First-principles data

With WC, we obtain for VAuS2 in R-3m (under 20 GPa pressure) an electronic density of states near the Fermi level (within about 0.2 eV) of 0.350 states/eV per atom and an average vF of 4.172 10⁵ m/s.
Calculations on CoPt4CrP in P4/mmm with HSE06 yield an electronic density of states near the Fermi level (within about 0.2 eV) of 0.368 states/eV per atom, a spin polarisation of the electronic states near the Fermi level of 32.55 % and a highest spin moment of any atom of 3.341 μ_B.
With TASK, we obtain for Mn2B3 in P63/mmc an electronic density of states near the Fermi level (within about 0.2 eV) of 0.445 states/eV per atom.
Calculations on BiInAu3 in P3m1 (+1% (0001) biaxial strain) with GGA-PBEsol yield an electronic density of states near the Fermi level (within about 0.2 eV) of 0.347 states/eV per atom and an average in-plane stress (σxx + σyy)/2 (tensile > 0) of 1.251 GPa.